Simulation summary

rock-salt silver chloride was studied in DFT (PBE), where its mean electronic relative permittivity equals 4.987, its long-wavelength refractive index (mean over directions) equals 2.233 and its birefringence (extraordinary less ordinary index) equals 0.000. In the lab, AgCl (Fm-3m) shows an electronic permittivity of 4 (table mostly at 300 K) and a refractive index of 2.071 (chlorargyrite, at 589 nm).